Simulation summary

Ca5F12Li2 [C2/m]
functional: hybrid DFT (HSE06)
calculated least direct gap: 8.67 eV
calculated band gap with spin-orbit coupling: 8.63 eV

Dy-211 (BaCuDy2O5)
functional: r²SCAN+U
net moment without 4f moments: 0.00 μB per formula unit

NiGaAlO4 [Imma]
functional: r²SCAN+U shifted to the HSE06 gap
onset of direct absorption at 1 per μm: 4.93 eV
calculated onset above band gap: 1.13 eV
onset of direct absorption at 10 per μm: 5.52 eV
direct absorption at 589 nm: 0.00 per μm
efficiency of an ideal solar cell 0.5 μm thick by direct absorption: 0.0 %

C5H9N3S [P-1]
functional: r²SCAN+rVV10
field gradient Vzz (S): 21.5 ×10²¹ V/m²
field gradient's asymmetry (S): 0.44
quadrupole coupling size (S): 36.0 MHz
highest NQR line (S): 18.6 MHz

F6PuZr [Fm-3m]
functional: DFT (r2SCAN)
nearest neighbours (Zr–F): 2.04 Å
nearest neighbours (Pu–F): 2.41 Å

Cl3CrFK2 [Immm]
functional: r²SCAN+U shifted to the HSE06 gap
refractive index at 589 nm (along a): 1.58
refractive index at 589 nm (along b): 1.78
refractive index at 589 nm (along c): 1.64

Ba2GaNpO6 [Fm-3m]
functional: DFT (r2SCAN)
electron density of states mass: 2.2 m_e
effective density of conduction states at 300 K: 8.3e+19 per cm³
distance to the next conduction band of its spin: 0.24 eV
distance to the conduction bottom of the other spin: 0.77 eV
hole mass: 3.3 m_e
hole density of states mass: 1.9 m_e

antiperovskite NSbSr3 [Pm-3m]
functional: r²SCAN+rVV10
distance to the next valence band: 0.00 eV